| Compound | Space group | Case | Theory | Net p spin on the atom (in its PAW sphere) [electrons] |
|---|---|---|---|---|
| indium gallium zinc oxide InGaZnO4 | P2/m | fluorine–aluminum defect pair (F_i–Al_Ga), Ga and Zn ordered in rows, charge 0, spin 1/2, about C1 symmetry, nucleus: O with 1 Ga at 1.87 Å and 2 Zn at 1.99 to 2.01 Å, 2.34 Å from the atom with the most spin | HSE06 | 0.197 |
| rock-salt MgO | - | carbon incorporated on the oxygen sublattice (C_O), charge -1, spin 1/2, about D3d symmetry, nucleus: O with 6 Mg at 2.07 to 2.17 Å, 3.02 Å from the atom with the most spin, mean of 6 alike | HSE06 | 0.017 |